DFT results

Compound, Symmetry, Case, Functional, Remark, Formation energy [eV]
Zr7CN6, C2/m, "V_Zr⁰ (site 1 of 4), 42-atom supercell, referenced to the pure elements", DFT-PBEsol, -, 3.8
PtZrSi2, P2_1/m, "Si_i⁰, 32-atom supercell, referenced to the pure elements", PET-OMAD-S (machine-learned potential), -, 2.9
GaRbF3, P1, "Cu_i⁰, 30-atom supercell, referenced to the pure elements", DFT-r2SCAN, doubtful: two programs disagree under PBEsol, 2.6
CuNaRbP, P2_1/m, "V_Cu⁰, 32-atom supercell, referenced to the pure elements", DFT-PBEsol, -, 1.3
Sc8C5, C2/m, "V_Sc⁰ (site 3 of 3), 26-atom host supercell, Sc-rich regime", DFT-PBEsol, -, 4.4
Al2GaRu3, Cmmm, "Ga_Al⁰, 24-atom supercell, referenced to the pure elements", r2SCAN+SOC, -, 0.8
Sn2SSe, R3m, "neutral Sn vacancy (next to 3 S), 28-atom cell, from the pure elements", DFT (LDA), doubtful: it includes the strain energy of another functional's geometry, 0.9
PdCs2SeTe, Imm2, "Cu_i⁰, 35-atom supercell, referenced to the pure elements", PET-OMAD-S (machine-learned potential), -, 1.4
Cu3NiSr2Si2, P3m1, "Si_Cu⁰ (site 2 of 3), 32-atom supercell, referenced to the pure elements", PET-MAD-S 1.6 (machine-learned potential), -, -0.6
W3TiN4, Imm2, "V_W⁰ (site 1 of 2), 32-atom supercell, referenced to the pure elements", DFT-r2SCAN, -, -1.0
AlCo6Ta, P-6m2, "V_Co⁰ (site 2 of 2), 24-atom supercell, referenced to the pure elements", DFT-PBEsol, -, 1.6
SnSi3Ge4, Pm, "V_Sn⁰ (site 2 of 2), 32-atom supercell, referenced to the pure elements", DFT-HSE06, doubtful: it includes the strain energy of another functional's geometry, 2.4
HfBi2SrO6, R3, "O_i⁰, 30-atom supercell, referenced to the pure elements", DFT-HSE06, -, 0.7
Al6NP4As, Pm, "V_Al⁰ (site 2 of 6), 24-atom supercell, referenced to the pure elements", DFT-PBEsol, -, 3.7
Zn2NbTi9, P4/mmm, "V_Ti⁰ (site 1 of 4), 24-atom supercell, referenced to the pure elements", DFT-r2SCAN, -, 2.4
Sc4AgZnGa2, R-3m, "neutral Sc-on-Ga antisite, 32-atom cell, from the pure elements", DFT-r2SCAN, -, 2.5
CdPb2Se2Te, P-3m1, "V_Pb⁰, 24-atom supercell, referenced to the pure elements", DFT (LDA), doubtful: it includes the strain energy of another functional's geometry, 2.2
WV15, Cmmm, "Vac_V⁰ (site 1 of 7), 32-atom host supercell, W-rich regime", DFT-PBEsol, -, 2.9
Y2BaO4, Fd-3m, "Y_i⁰, 28-atom supercell, referenced to the pure elements", DFT-r2SCAN, "doubtful: the cell, or its vacuum, may be too small for this result", 3.2
TaFeB4, P6/mmm, "neutral Fe-on-Ta antisite, 24-atom cell, from the pure elements", PET-OMat-S (machine-learned potential), -, 2.4
Hf4S3Se3Te2, P3m1, "V_Hf⁰ (site 3 of 4), 36-atom supercell, referenced to the pure elements", TM, doubtful: it includes the strain energy of another functional's geometry, 4.5
Al4Ni3Ru3Nb2, P1, "Ni_Ru⁰ (site 2 of 3), 36-atom supercell, referenced to the pure elements", DFT-PBEsol, doubtful: it relaxed to a cell whose proportions differ from the given one's by over 8%, 0.5
K5RbAs2, P3m1, "V_K⁰ (next to 3 As, 3 K and 3 Rb), 24-atom supercell, referenced to the pure elements", DFT-HSE06, doubtful: it includes the strain energy of another functional's geometry, 1.2
MgMnHfSe4, Imma, "neutral Hf vacancy, 28-atom cell, from the pure elements", DFT-PBEsol, -, 4.8